crystal & space group & system & theory & DOS near E$_{F}$ (about ±0.4 eV) [states/eV per atom] \\
\hline
Zr$_{2}$AuC & P6$_{3}$/mmc & Si replacing C, substitution level 1/8 & r2SCAN & 0.649 \\
In$_{4}$Ga$_{2}$N$_{3}$As$_{3}$ & P3m1 & Mg replacing In (site 4 of 4), substitution level 1/16 & HSE06 & 0.097 \\
RuNi$_{6}$Zn & P4/mmm & neutral H in an interstitial position, supercell of 32 atoms & OFR2 & 1.321 \\
Ga$_{5}$Al$_{3}$N$_{5}$P$_{3}$ & P3m1 & - & r2SCAN & 0.049 \\
Ti2TaSn & P42/mmc & neutral Ti vacancy, 32-atom cell & HSE06 & 0.967 \\
CuAu-type NbIr & - & Ti replacing Nb, substitution level 1/16 & MGGAC & 0.817 \\
Ba$_{2}$Ag$_{3}$ZnAl$_{4}$ & P$\bar{4}$m2 & - & r2SCAN & 0.557 \\
Ti$_{7}$Al$_{6}$ & R$\bar{3}$m & - & rev-vdW-DF2 & 0.848 \\
W$_{2}$Mo$_{8}$Cr & C2/m & - & OFR2 & 0.645 \\
Sc$_{3}$AsTe$_{2}$ & C2/c & - & TM & 0.547 \\
Y$_{2}$Pt$_{4}$Ga$_{3}$Si & C222 & In replacing Ga (4-fold site), substitution level 1/9 & r²SCAN+SOC & 0.403 \\
Zr$_{2}$Ti$_{2}$Se$_{5}$Te$_{3}$ & P1 & Bi replacing Te (site 2 of 3), substitution level 1/9 & optB88-vdW & 0.458 \\
Pt$_{2}$Al$_{3}$ & P$\bar{3}$m1 & Pb replacing Al (11-fold site), substitution level 1/27 & BEEF-vdW & 0.201 \\
Sr$_{2}$RuGa$_{6}$ & P$\bar{3}$ & Cd replacing Ga, substitution level 1/18 & PBEsol & 0.456 \\
AgSn$_{2}$Sb$_{3}$ & Cc & In replacing Sn (site 2 of 2), substitution level 1/12 & r2SCAN & 0.194 \\
Sc$_{2}$Cu$_{10}$Ga$_{13}$Si & Cm & - & HSEsol & 0.210 \\